Calculated properties

RS-DDH predicts that rhombohedral Sr$_{2}$ScBiO$_{6}$ (R$\bar{3}$) has a calculated bandgap energy of 4.05 eV. AM05 gives RhAgAuZn3 (I4/mmm) a calculated bandgap energy of 0.00 eV. HSE06+D3 gives an atomically thin sheet of monoclinic Hf$_{2}$PtSe$_{4}$Te$_{2}$ (Cm) (2 ML) a calculated bandgap energy of 0.73 eV. HSE gives the (11$\bar{2}$0) facet of rhombohedral Ti$_{2}$GaC (R3m) (9.1 Å thin film) a calculated bandgap energy of 0.00 eV.